Formula  Space group  Case  Method  Remark  Result
the reaction C2H4* → CH2CH* + H* on Ru(0001) precovered with 9.8 CH per nm²  -  1.02 nm² cell  harmonic transition-state theory on optB88-vdW//rev-vdW-DF2  the same calculation in rev-vdW-DF2 missed its lab check on clean surfaces' barriers; any barrier to entering the layer is left out  log10(reaction probability per collision from the gas) at 300 °C, site blocking by the layer ignored -0.4
zinc-blende gallium arsenide  -  interstitial Cu atom (Cu$_\text{i}$), q = +1, defect density 1×10²⁰ cm⁻³, without phonon-carrier scattering  HSE06 (partly with r2SCAN force constants) + T-matrix and Boltzmann transport  the same calculation in r2SCAN missed its lab check on dopants that give free carriers; the defect's scattering is probably a little low; rough, as it relaxed to another structure than r2SCAN's; that move may be an artifact of one k-point  average phonon-defect scattering rate at 0.5 THz due to force-constant changes only 0.026 ns⁻¹; average phonon-defect scattering rate at 1 THz due to force-constant changes only 0.61 ns⁻¹; average phonon-defect scattering rate at 1.5 THz due to force-constant changes only 8.7 ns⁻¹; average phonon-defect scattering rate at 2 THz due to force-constant changes only 73 ns⁻¹; average phonon-defect scattering rate at 3 THz due to force-constant changes only 20 ns⁻¹; average phonon-defect scattering rate at 4 THz due to force-constant changes only 13 ns⁻¹
adsorbate-free (111) surface of CoSi$_2$ with Si/Co/Si as its top three atomic layers  -  N atom (bonded to H and 2 C, and to Si of the surface) of intact adsorbed HNMe2, coverage = 0.91/nm2  PBEsol ΔSCF on r2SCAN+rVV10 geometries  its lab check passed, but had no case like this  N 1s core-level binding energy (CLBE, Fermi-level reference, aligned to one measured peak) 400.82 eV
amorphous InGaZnO_x (In/Ga/Zn molar ratio 1/3/6)  -  O atom (bonded to 2 In and 2 Zn; to 2 In and 1 Zn without the defect; 3.47 Å from the defect) at interstitial H (charge +1; as a hydroxyl; nearest metals Ga at 2.3 Å, Zn at 2.5 Å, In at 2.6 Å, In at 2.9 Å and Ga at 2.9 Å)  r2SCAN meta-GGA  not checked against measurements; a learned potential made the glass; without the cell's charged background, about 0.2 eV higher per unit of positive charge; with the core hole its sign may differ  O 1s XPS binding energy shift (initial-state approximation) referenced to the mean of all O sites in the defect-free film -0.01 eV; initial-state contribution to the O 1s binding energy shift, referenced to the same atom with no defect present 0.33 eV
indium gallium oxide (amorphous, 3 In per 1 Ga)  -  O atom (neighbours Ga at 1.82 Å (which has 4 O), In at 2.06 Å (5 O), In at 2.22 Å (6 O)), non-defective cell, melt-quench realization 4, spectrum broadened by 1 eV, photon energies calibrated using the experimental ZnO peak  LAK with a full core hole on r2SCAN geometries  such values missed their lab check; a learned potential made the glass  O K-edge absorption onset at a cross section of 0.25 Mb 531.87 eV; E$_{centroid}$ (O K-edge XAS, 528–548 eV) 538.58 eV; position of the 1st of 4 absorption peaks at the O K edge 533.7 eV; energy of the 2nd of 4 peaks in the O K-edge XANES 536.3 eV; photon energy at the 3rd of 4 O K-edge absorption maxima 538.5 eV; O K-edge XAS peak position (4th of 4 peaks) 541.9 eV
formation of [Ru(C$_6$H$_5$N$_3$)(H$_2$O)$_5$]³⁺ from [Ru(H$_2$O)$_6$]³⁺ and C$_6$H$_5$N$_3$ in water with loss of H$_2$O  -  ligand, in any protonation state: benzotriazole  ωB97M-V/SMD//B3LYP-D4 with no outer waters  this method missed its lab check; the method's mean absolute error on like measurements is 8.1 log units  base-10 logarithm of the binding constant K at 25 °C 6.7; standard reaction Gibbs energy at 25 °C -38.4 kJ mol⁻¹
a-InGaZnO$_4$ (cooling rate 3 K/ps)  -  In atom (with a share of the trapped electrons; neighbours O at 2.14, 2.29 and 2.37 Å; H at 2.16 Å; nearest metal In at 2.96 Å; 1.62 Å from the defect) at an O vacancy holding one H (charge -1; as H on metal; the missing O was bonded to 3 In; nearest metals In at 1.6 Å, In at 2.1 Å, In at 2.2 Å, Ga at 2.9 Å and Ga at 3.5 Å)  HSE06 on r2SCAN geometries  such values missed their lab check, which had only other elements; a learned potential made the glass; metals trap two of the electrons, and in HSE06 such forms are almost never as stable as charge +1  ¹¹⁵In quadrupolar coupling constant C_Q -425 MHz; asymmetry parameter of the nuclear quadrupole interaction 0.37
rhodium aluminide  Pm-3m  freestanding 3.13 nm thick membrane with (100) surface orientation, made, 21 atomic planes, both outermost planes Al, [011] transport at 300 K  PBEsol on rescaled r2SCAN geometries  not checked against measurements  ballistic conductance per width G/W at -0.2 eV relative to the Fermi level 15.6 G₀/nm; ballistic conductance per width G/W at -0.1 eV relative to the Fermi level 18.0 G₀/nm; ballistic conductance per width G/W at +0.1 eV relative to the Fermi level 22.3 G₀/nm; ballistic conductance per width G/W at +0.2 eV relative to the Fermi level 25.7 G₀/nm
zinc-blende boron nitride  -  Ti dopant on a B site (Ti$_\text{B}$), q = +1, defect density 1×10²⁰ cm⁻³, without phonon-carrier scattering  PBEsol (partly with r2SCAN force constants) + T-matrix and Boltzmann transport  the same calculation in r2SCAN missed its lab check on dopants that give free carriers; the defect's scattering is probably a little low; from a small supercell, whose images affect the defect strongly  phonon thermal conductivity k$_{ph}$ at 300 K for a Casimir length of 20 nm 56.5 W/(m K); phonon thermal conductivity k$_{ph}$ at 300 K for a Casimir length of 100 nm 132 W/(m K); phonon thermal conductivity k$_{ph}$ at 300 K for a Casimir length of 1000 nm 217 W/(m K)
gas-phase dissociative ionization e⁻ + c-C5HF7 → C5HF6 (SMILES F[C]1C(F)=CC(F)(F)C1(F)F) + F⁺ + 2 e⁻  -  parent molecule: 1,3,3,4,4,5,5-heptafluorocyclopentene  PBE0-D3(BJ)//ωB97X-D3(BJ)  -  0 K thermochemical limit for the reaction 21.69 eV
adsorbed CH$_2$CHNH$_2$ on Al/Ni-terminated NiAl(110)  -  -  optB88-vdW//rev-vdW-DF2  the same calculation in rev-vdW-DF2 missed its lab check on binding energies  free energy of adsorption with harmonic vibrational contributions at 200 °C and 10 Pa 0.56 eV; free energy of adsorption with harmonic vibrational contributions at 300 °C and 10 Pa 0.83 eV; free energy of adsorption with harmonic vibrational contributions at 400 °C and 10 Pa 1.10 eV
amorphous HfO$_2$ layer between TaN(001) electrodes  -  interface #2  DFT (PBEsol)  one small model of the interface; the same calculation in HSE06 failed its lab check on electron barriers  hole barrier Φ$_h$ (E$_F$ to oxide VBM) 3.28 eV
amorphous Al$_2$O$_3$ with 7.2 OH/nm²  -  inhibitor layer of benzoic acid (bound by PhCOOH + OH* → C7H5O2* + H2O), 0.9 molecules per nm² in a 1.11 nm² surface cell  r2SCAN+rVV10  one patch of a glass that a learned potential made; the slab has a lower form  van der Waals surface coverage 0.30; diameter of the largest gap in the layer 7.6 Å; ⟨z$_{top}$⟩ of the adsorbed molecules relative to the surface 4.0 Å
indium zinc oxide (amorphous, 1 In per 2 Zn)  -  O atom (bonded to 1 In and 3 Zn; 3.02 Å from the defect) at interstitial H (charge -1; as H on metal; nearest metals Zn at 1.6 Å, In at 2.0 Å, Zn at 2.3 Å, Zn at 2.8 Å and In at 3.3 Å)  r2SCAN meta-GGA  such values missed their lab check; a learned potential made the glass; usually not the lowest form at this charge  nuclear quadrupole coupling constant C_Q of ¹⁷O -2.40 MHz; asymmetry parameter of the nuclear quadrupole interaction 0.74
In-doped tetragonal (P42/nmc) HfO$_2$ with In on 12.5% of cation sites and compensating vacancies on 3.12% of O sites  -  fully relaxed, single Hf$_{28}$In$_4$O$_{62}$ SQS  DFT-LDA  the same calculation in r2SCAN+rVV10 missed its lab check; the tetragonal cell is distorted, and is tetragonal only on average  E − E_Pca2_1 1.4 meV per formula unit
amorphous InGaZnO_x (In/Ga/Zn molar ratio 4/2/3)  -  O atom (of a hydroxyl; neighbours In at 2.08 Å (which has 6 O), In at 2.18 Å (5 O), Zn at 2.27 Å (5 O); H at 1.010 Å; 1.01 Å from the defect) at interstitial H (charge +1; as a hydroxyl; nearest metals Zn at 2.5 Å, Zn at 2.5 Å, In at 2.5 Å, Ga at 2.8 Å and Ga at 2.8 Å)  HSE06 ΔSCF on r2SCAN geometries  a learned potential made the glass; without the cell's charged background, about 0.2 eV higher per unit of positive charge  O 1s core-level shift (CLS) from the mean O binding energy in the pristine film 0.80 eV